When (cyclopentadienyl)indium adsorbed on a-HfO2 (6.7 OH/nm²) (lateral cell area: 1.19 nm²) is calculated with r²SCAN+rVV10 (remark: one patch of a glass that a learned potential made), the change in the cell's dipole moment on adsorption (positive if its positive end points outward) is -0.12 e Å, the zero-point energy (ZPE) contribution to the adsorption energy is 0.01 eV and the adsorption entropy ΔS_ads at 250 °C and 1 bar, harmonic approximation is -151 J/(mol K).